DFT results

W5Se6Te4 (P-3m1) was studied in rVV10 (remark: without LO-TO splitting), where its highest zone-center phonon equals 246 cm⁻¹.